DFT results

r²SCAN + Boltzmann transport with a constant mean free path predicts that In₄NiCa (space group Cmcm) (structure optimized with r2SCAN, axes chosen so that b > c > a) (remark: this method missed its lab check) has an apparent Hall density at T = 295 K based on the magnitude of the average RH of 3.28 ×10²² cm⁻³ and a Hall-effect mobility at 295 K per nm of carrier mean free path of 1.18 cm2/V·s.